Computed values

PtSn3S8 (R-3m), evaluated at temperature T = 300 K / r²SCAN+rVV10 / median vg (heat carriers, lowest-κ direction) 1.4 km/s / median phonon scattering time for heat-carrying modes in the direction of poorest heat conduction 80 ps
NaCl-type scandium monosulphide / DFT-r2SCAN / average linear coefficient of thermal expansion (CTE) at 1000 K 14.7 ×10⁻⁶ K⁻¹ / average linear coefficient of thermal expansion (CTE) at 1300 K 15.0 ×10⁻⁶ K⁻¹
MnFeS2 (P-4m2) / r²SCAN+U+rVV10 and HSE06 / wavenumber ν̃ of the most intense IR line 264 1/cm / infrared intensity IIR of the strongest IR-active phonon 873 km/mol / total infrared intensity 1219 km/mol / frequency of the highest polar LO mode 352 1/cm
HoPS4 (I41/acd) / DFT-r2SCAN / Ho RMS displacement per axis at 0 K 0.037 Å / P RMS displacement per axis at 0 K 0.046 Å / S RMS displacement per axis at 0 K 0.055 Å
NbSbO4 (Pnna), conduction-band electrons / HSE06+SOC / peak thermoelectric power factor per relaxation time at 300 K 10 ×10¹⁰ W/(m K² s) / peak thermoelectric power factor per relaxation time at 600 K 25 ×10¹⁰ W/(m K² s) / peak thermoelectric power factor per relaxation time at 900 K 38 ×10¹⁰ W/(m K² s)
Hf2NbTe2 (I4/mmm) / PBEsol+SOC / plasma energy ħω_p 3.5 eV / ⟨v_F²⟩^(1/2) 0.49 ×10⁶ m/s / logarithmic moment ωln of the Eliashberg function 14 meV / λ-weighted rms phonon frequency √⟨ω²⟩ 16 meV / λ⟨(ħω)²⟩ 89 meV² / phonon energy ħω where cumulative λ(ω) reaches λ/2 16 meV
Ba2HfTiO6 (P4mm) / DFT-r2SCAN / elastic tensor component C11 320 GPa / elastic tensor component C12 94.4 GPa / elastic tensor component C13 87.0 GPa / elastic tensor component C33 230 GPa / elastic tensor component C44 103 GPa / elastic tensor component C66 102 GPa
LiBr·H2O (Cmcm) / DFT-r2SCAN / theoretical smallest direct band-gap energy Eg,dir 5.14 eV
ZnInGaSe4 (I-4) / r²SCAN+rVV10 and r²SCAN / elastic tensor component C11 63.7 GPa / elastic tensor component C12 39.7 GPa / elastic tensor component C13 31.5 GPa / elastic tensor component C33 61.8 GPa / elastic tensor component C44 30.1 GPa / elastic tensor component C66 39.6 GPa
Sr4NiRe2O12 (R-3m) / r²SCAN+U and HSE06 (remark: has imaginary modes) / ε∞ 4.52 / refraction index 2.13 / linear birefringence 0.019 / reflectance R (hν < Eg) 0.130 / electronic polarizability volume 30.4 Å³ per formula unit / frequency of the highest polar LO mode 866 1/cm
BaY2ZnO5 (Pnma) / DFT-r2SCAN / convex hull distance ΔE_hull 1 meV per atom / cohesive energy (E_coh) 6.05 eV per atom / density ρ 6.14 g/cm3
α-silver antimony disulfide (C2/c) / DFT-r2SCAN / spontaneous electric polarisation (Ps) 0.0 μC/cm²
SrAgSeF (P4/nmm), p-type transport / HSE06+SOC / S (300 K, doping 1e+18 cm⁻³) 531 μV K⁻¹ / S (300 K, doping 1e+19 cm⁻³) 334 μV K⁻¹ / S (300 K, doping 1e+20 cm⁻³) 153 μV K⁻¹ / S (300 K, doping 1e+21 cm⁻³) 63 μV K⁻¹
Ba2Lu2O5 (Ima2) / DFT-r2SCAN (remark: signs depend on the cell's orientation) / ionic contribution to the Pockels coefficient r33 -2.78 pm/V / ionic contribution to the Pockels coefficient r13 2.22 pm/V / ionic contribution to the Pockels coefficient r23 0.95 pm/V / ionic contribution to the Pockels coefficient r51 0.93 pm/V / ionic contribution to the Pockels coefficient r42 0.30 pm/V
6H-zinc(II) selenide / DFT-r2SCAN / isochoric specific heat capacity (298 K) 0.328 J g⁻¹ K⁻¹
Sr2PtInO6 (P21/c) / DFT-r2SCAN / average volume per atom 13.2 Å³ per atom